{"compound": "Li2FeInO4", "space_group": "I-4m2", "method": "r²SCAN", "⁵⁷Fe Mössbauer quadrupole splitting ΔEQ [mm/s]": 0.62}